First-principles data

According to r2SCAN meta-GGA, NiCu2Zn in P4/mmm has a wavelength of the dip in reflectivity of 670 nm and a reflectivity at the dip wavelength of 62 %.
At the r²SCAN+rVV10 level, CsNdTe2 in R-3m shows a Vzz at the Cs nucleus of -8.94 ×10²¹ V/m², an electric field gradient asymmetry η at the cesium nucleus of 0.00, an abs(CQ) for Cs of 0.741 MHz, a frequency of the uppermost Cs NQR line of 0.159 MHz, a Vzz at the Te nucleus of -0.28 ×10²¹ V/m² and an electric field gradient asymmetry η at the tellurium nucleus of 0.00.
At the r²SCAN+rVV10 level, BiCeNSe2 in P4/nmm shows an in-plane (ab) hole effective mass of 0.89 m_0.
According to r2SCAN meta-GGA, PdPt8 in I4/mmm has a magnitude of the spin contribution to the palladium magnetic moment in the presence of SOC of 0.00 Bohr magnetons, a magnitude of the spin contribution to the platinum magnetic moment in the presence of SOC of 0.00 Bohr magnetons and a total spin magnetic moment with spin-orbit coupling of 0.00 μB per formula unit.